First-principles data

At the r²SCAN+rVV10 level, DyTlS2 (R-3m, no. 166) (remark: without LO-TO splitting) shows a highest optical phonon frequency at Γ of 279 cm⁻¹.